triclinic AgFe2Mo3O12 in P-1 / r2SCAN+U / number of electrons in occupied 2p states per O atom: 4.8 / normalized first moment of the occupied O 2p projected density of states about the VBM: -4.36 eV
chalcopyrite ZnGeSb2 / r2SCAN+rVV10 / number of electrons in occupied 3d states per Zn atom: 10 / normalized first moment of the occupied Zn 3d projected density of states about the VBM: -7.49 eV / number of electrons in occupied 4s states per Ge atom: 1.4 / normalized first moment of the occupied Ge 4s projected density of states about the VBM: -9.51 eV / number of electrons in occupied 4p states per Ge atom: 2.6 / number of electrons in occupied 5s states per Sb atom: 1.7
orthorhombic Sr3In3Sn8 in Immm / r²SCAN / number of electrons in occupied 5p states per Sn atom: 2.7 / band center ε_5p − E_F of occupied Sn states: -2.96 eV
Ca4Ag5Au2 in P2/m / r²SCAN / number of electrons in occupied 4d states per Ag atom: 9.9 / band center ε_4d − E_F of occupied Ag states: -5.00 eV / number of electrons in occupied 5d states per Au atom: 9.8 / band center ε_5d − E_F of occupied Au states: -4.95 eV
monoclinic C16H10AgClN2O4 in Pc / r2SCAN+rVV10 / number of electrons in occupied 2p states per N atom: 3.5 / normalized first moment of the occupied N 2p projected density of states about the VBM: -5.02 eV / number of electrons in occupied 1s states per H atom: 0.7 / normalized first moment of the occupied H 1s projected density of states about the VBM: -5.78 eV / number of electrons in occupied 3p states per Cl atom: 1.4 / normalized first moment of the occupied Cl 3p projected density of states about the VBM: -8.21 eV
Gd2Nb3Ge4 in Pnma / r²SCAN / number of electrons in occupied 5d states per Gd atom: 2.3 / band center ε_5d − E_F of occupied Gd states: -2.41 eV / number of electrons in occupied 4f states per Gd atom: 7.0 / band center ε_4f − E_F of occupied Gd states: -4.84 eV / number of electrons in occupied 4d states per Nb atom: 4.3 / band center ε_4d − E_F of occupied Nb states: -1.98 eV
Sr4Zn in I4/m / r²SCAN / number of electrons in occupied 3d states per Zn atom: 10 / band center ε_3d − E_F of occupied Zn states: -7.05 eV
rhombohedral KYbSe2 in R-3m / r2SCAN+rVV10 / number of electrons in occupied 3p states per K atom: 6.0 / band center ε_3p − E_F of occupied K states: -13.22 eV / number of electrons in occupied 5d states per Yb atom: 1.9 / number of electrons in occupied 4f states per Yb atom: 13.3 / band center ε_4f − E_F of occupied Yb states: -1.54 eV / number of electrons in occupied 4p states per Se atom: 4.8